compound, space group, functional, computed band gap [eV]
C9H5N, P-1, r²SCAN+rVV10, 3.06
VRuIrSi3, Pmm2, PBEsol+DMFT, 0.00